Simulation summary

[RPBE//r2SCAN+rVV10] diamond(111), with one H on each top C atom, removal of one surface atom as CH(g), 0.88 nm² cell (remark: not checked against measurements; an upper bound): E_removal (easiest site found, any ligands from the surface) = 10.68 eV
[HSE06 ΔSCF on r2SCAN geometries] hafnium zirconate in Pc, V(O)–Sc(Hf) center, polar orthorhombic phase, Hf and Zr in alternate (001) planes, charge +1, on the O site with 2 Hf at 2.04 to 2.13 Å and 1 Zr at 2.17 Å, atom: Sc with 6 O at 2.07 to 2.26 Å, part of the defect (remark: such values missed their lab check, which had only other elements): Sc 2p core-level shift with respect to Sc_Hf in the -1 charge state = 0.36 eV
[hybrid DFT (HSE06)] 4H-carborundum in P63mc, P(Si)–Mg(Si) center, 4H polytype, charge +1, spin 1, on the quasi-cubic site of Si and the quasi-cubic site of Si, about C1 symmetry, nucleus: C with 3 Si at 1.83 to 1.84 Å and 1 Mg at 2.10 Å, 3.42 Å from the atom with the most spin: ¹³C isotropic hyperfine parameter a_iso = 14.1 MHz, b(¹³C) (where A∥ = a + 2b) = 9.80 MHz, net unpaired spin inside the atomic Voronoi polyhedron = 0.205 electrons, s contribution to the site's PAW-sphere spin magnetisation = 0.008 electrons, local p-channel spin population (PAW-sphere projection) = 0.115 electrons
[DFT-PBEsol] hexagonal boron nitride, N(B)–B(N) center, at the measured lattice, charge 0, C1 but nearly Cs symmetry, local vibrational mode: the only one, shared by the defect's B and N: harmonic frequency calculated in the 96-atom host supercell with one k-point = 1643 cm-1